Within harmonic transition-state theory on optB88-vdW//rev-vdW-DF2, the reaction CCHCHCO* → CHCHC* + CO* on Ir(100) (remark: the same calculation in rev-vdW-DF2 missed its lab check on barriers) is found to have a log10 of the forward rate constant in s⁻¹ (200 °C) of 5.0, a log10 of the forward rate constant in s⁻¹ (300 °C) of 6.5, a log10 of the forward rate constant in s⁻¹ (400 °C) of 7.5 and a log10 of the backward rate constant in s⁻¹ (300 °C, per site at unit coverages) of -1.0.
cyclo[CH2CHCHCHCHCHCHCH](ads) + O(ads) → cyclo[CCHCH2CHCHCHCHCH](ads) + OH(ads) on Rh(100) was studied in harmonic transition-state theory on rev-vdW-DF2 (remark: this method missed its lab check on barriers), where its log10 of the forward rate constant in s⁻¹ (200 °C, per site at unit coverages) equals 2.9, its log10 of the forward rate constant in s⁻¹ (300 °C, per site at unit coverages) equals 4.6, its log10 of the forward rate constant in s⁻¹ (400 °C, per site at unit coverages) equals 5.7 and its log10 of the backward rate constant in s⁻¹ (300 °C, per site at unit coverages) equals 6.2.
dissociation of adsorbed Ru(dmbd)(CO)3 into adsorbed Ru(CH3C(CH)C(CH2)CH3)(CO)3 and adsorbed H on Ru(0001) carrying 7.5 preadsorbed CO per nm² (1.59 nm² cell, dmbd: 2,3-dimethylbutadiene) was studied in harmonic transition-state theory on RPBE//rev-vdW-DF2 (remark: the barrier may be too high, as the path starts above the reactants' lowest state; only an estimate, as no saddle converged; may be too fast, as any rise to the separated fragments isn't counted; the reactant is unbound in this method, so this means little), where its log10 of the forward rate constant in s⁻¹ (200 °C) equals -2.0, its log10 of the forward rate constant in s⁻¹ (300 °C) equals 0.8 and its log10 of the forward rate constant in s⁻¹ (400 °C) equals 2.7.